When double perovskite LiLa₂ReO₆ is calculated with DFT (r2SCAN), the largest atomic moment is 0.85 μB, the magnetisation is 0.00 T and the lead of parallel spins over the best other order is -3 meV per magnetic atom.
We ran DFT (r2SCAN) on BaMg₂F₆ (space group P4/mmm, tetragonal) and found that its bulk modulus is 80 GPa.
We ran r2SCAN+rVV10 on Ga₂SnSiS₆ (space group Fdd2, orthorhombic) and found that its magnetic moment is 0.00 μB per atom.
When CaSb₂Te₄ (space group R3̄m, rhombohedral) is calculated with HSEsol, the computed least direct gap is 0.79 eV, the computed band gap with spin-orbit coupling is 0.43 eV, the density is 5.90 g/cm³ and the energy above competing phases is 43 meV/atom.
We ran r2SCAN+U on BaCoO2 (space group P3121) and found that its formation energy is -2.09 eV per atom.
When RhSbS (space group P2₁3, cubic) is calculated with r2SCAN+rVV10, the formation energy is -0.69 eV per atom.
When ThFeAl (space group C2/m, monoclinic) is calculated with DFT (r2SCAN), the shear modulus is 47 GPa and the Young's modulus is 120 GPa.
When the (114) Fe₃Co₄Si surface (space group I4/mmm, tetragonal) is calculated with learned potential, on a structure that it relaxed and DFT didn't, the adsorption energy of H by a learned potential, on a structure that it relaxed and DFT didn't is -0.67 eV, the adsorption energy of S by a learned potential, on a structure that it relaxed and DFT didn't is -2.43 eV and the adsorption energy of H less that of S by a learned potential, on a structure that it relaxed and DFT didn't is 1.75 eV.